formula; symmetry; case; theory; remark; result
MgO; -; substitutional Sc on the Mg site complexed with substitutional Ti on the Mg site, charge +1, spin 1, about C2v symmetry, nucleus: Ti with 6 O at 2.13 to 2.16 Å, part of the defect and with the most spin; PBEsol on HSE06 geometries; "transition-metal guests' couplings missed their lab check; the orbital term is left out, and may be large"; dipolar hyperfine constant T for ⁴⁷Ti (A∥ = a_iso + 2T) -5.56 MHz
reaction Ni(PF3)4* → Ni(PF3)3* + PF3* on the Ni/Si termination of NiSi(111) precovered by I at 3.9 per nm²; -; cell cross-section 1.54 nm^2; optB88-vdW//rev-vdW-DF2; "the same calculation in rev-vdW-DF2 missed its lab check on clean surfaces' barriers; the clean surface was searched harder than the layer"; TS energy shift, covered minus clean surface, gas-referenced 0.05 eV
the gas-phase ligand exchange SiHCl3 + SiF4 → SiHCl2F + SiClF3; -; -; CCSD(T)//ωB97X-D3(BJ); not checked against measurements; enthalpy of the singlet transition state relative to the separated reactants at 298 K 177.4 kJ mol⁻¹
zinc blende AlN with As on 8.33% of the anion sites; -; stress-free, Al48N44As4 cell; r²SCAN+rVV10; not checked against measurements; a-axis lattice parameter 4.463 Å
Nb; Im-3m; Pd on Nb's site at the 1/2⟨111⟩ edge dislocation, 1/2⟨111⟩(110) slip system, dislocation line along ⟨112⟩, one defect every 8.0 Å along the dislocation; PBEsol; the same calculation in r2SCAN missed its lab check in other metals; defect–dislocation binding energy, positive for attraction 0.17 eV
A-La2O3; -; substitutional Sr on the La site complexed with interstitial H, ground-state configuration in each charge state; r2SCAN; "the pair may not be bound; not checked against measurements"; "defect relaxation volume in charge state -2 at E_F = E_VBM 5.9 Å^3; V_rel (q = -2, E_F = CBM) 5.3 Å^3; formation energy shift per percent of tensile biaxial (001) strain, q = -2, at E_F = E_V -184 meV/%; dE_f/dε for uniaxial stress ∥ [100] (ε > 0 in tension, q = -2, E_F = E_VBM, min. over orientations) -38 meV/%; upper limit over orientations of the formation energy vs. tensile strain slope, uniaxial stress along [100], charge -2, Fermi energy at the valence band edge -29 meV/%"
reaction Ru(cod)(CO)3* → Ru(cod)(CO)2* + CO* on Ru(0001) precovered with 7.5 O per nm²; -; 1.59 nm² cell, cod: 1,5-cyclooctadiene; harmonic transition-state theory on RPBE//rev-vdW-DF2; "the barrier may be far too high, as the path may not begin at the reactant's lowest pose; may be too fast, as any rise to the separated fragments isn't counted"; log10 of the reactive sticking probability at 300 °C, assuming no blocking by the layer -10.2
OH-terminated amorphous SiO2 (4.1 OH/nm²); -; "reaction O-H* + O-POCl2* → (O)2POCl* + HCl (later ligand exchange; following O-H* + POCl3 → O-POCl2* + HCl; the grafted P is bonded to one O of the surface), periodic surface cell, 1.45 nm²"; transition-state theory on ωB97M-V//r²SCAN+rVV10; "r2SCAN+rVV10 missed its lab check on barriers; one patch of a glass that a learned potential made"; "base-10 logarithm of the barrier-crossing rate constant in s⁻¹ at 100 °C -15.3; base-10 logarithm of the barrier-crossing rate constant in s⁻¹ at 200 °C -9.6; base-10 logarithm of the barrier-crossing rate constant in s⁻¹ at 300 °C -5.9; base-10 logarithm of the barrier-crossing rate constant in s⁻¹ at 400 °C -3.3"
Si; -; interstitial Ta, charge state +2, 3 unpaired electrons, free-carrier scattering neglected, defect concentration 1 × 10²⁰ cm⁻³; r²SCAN + T-matrix and Boltzmann transport; "this method missed its lab check on dopants that give free carriers; leaves out scattering by the defect's spin or reorientation"; lattice thermal conductivity κ_L at 300 K with the defect modeled as a massless force-constant perturbation 109 W/m-K
monoclinic HfO2; P21/c; substitutional W on the Hf site complexed with a Hf vacancy defect, charge -3, spin 1/2, about C1 symmetry, nucleus: Hf with 7 O at 2.04 to 2.23 Å, 3.44 Å from the atom with the most spin; DD-PBE0 on HSE06 geometries; -; Voronoi spin population of the atom 0.005 electrons
amorphous multicomponent oxide with In, Ga and Zn cations in a mole ratio of 4:1:1; -; "O atom (neighbours In at 2.03 Å (which has 5 O), In at 2.12 Å (5 O), In at 2.16 Å (5 O); 2.71 Å from the defect) at an O vacancy holding one H (charge +1; as H on metal; the missing O was bonded to 3 In; nearest metals In at 2.1 Å, In at 2.3 Å, In at 2.5 Å, In at 3.1 Å and In at 3.2 Å)"; HSE06 on r²SCAN geometries; "such values missed their lab check; a learned potential made the glass"; "¹⁷O quadrupole coupling C_Q (eQV_zz/h) 5.60 MHz; EFG asymmetry parameter η 0.39"
B on Ta's site in amorphous Ni50Ta50; -; mean over sites; RPBE on r²SCAN geometries; "the same calculation in r2SCAN missed its lab check; a learned potential made the glass; some hops differ from the host atom's; only 1 site gave a value; sites were chosen for an easy hop of the host's atom"; E_a(vacancy hop) − E_a(Ta self-hop), from barrier difference minus vacancy binding 0.78 eV
Si2H6 adsorbed on Si-terminated tetragonal MoSi2(112) precovered with 2.4 (CH3)3CN per nm²; -; cell cross-section 1.65 nm^2; optB88-vdW//rev-vdW-DF2; the same calculation in rev-vdW-DF2 missed its lab check on clean surfaces; E_ads (negative if bound) -0.46 eV
AlN; -; substitutional Hf on the Al site complexed with substitutional Zn on the Al site, charge +1, spin 1/2, about Cs symmetry, nucleus: Al with 4 N at 1.89 to 1.90 Å, 2.89 Å from the atom with the most spin; DD-PBE0 on HSE06 geometries; -; "²⁷Al quadrupolar coupling constant 1.42 MHz; Voronoi spin population of the atom -0.003 electrons"
the reaction CHCHC* → CHC* + CH* on Al/Cu-terminated θ-CuAl2(101); -; -; r²SCAN+rVV10//rev-vdW-DF2; the same calculation in rev-vdW-DF2 missed its lab check; activation energy (E_a) relative to the adsorbed reactant state 1.50 eV
hafnon (HfSiO4); -; substitutional B on the Si site complexed with antisite Si on the Hf sublattice, in the q = -1 charge state; r2SCAN; such values missed their lab check; "initial-state O 1s BE shift vs. pristine bulk (one atom at 1.1 Å from the defect center, lower-valued of 2 distinct environments there) -0.31 eV; initial-state O 1s core-level shift (CLS, binding-energy scale) from pristine bulk for one atom in the shell 1.1 Å from the defect center, higher in value of the shell's 2 site classes -0.09 eV; O 1s ΔBE (initial state, defective minus perfect crystal, 2-atom average at 2.3 Å from the defect center) 0.24 eV; O 1s ΔBE (initial state, defective minus perfect crystal, 2-atom average at 2.4 Å from the defect center) -0.66 eV; O 1s XPS binding energy shift from the pristine host (initial-state approximation, one atom 2.8 Å away from the defect center) 0.27 eV; O 1s XPS binding energy shift from the pristine host (initial-state approximation, one atom 3.1 Å away from the defect center) -0.94 eV"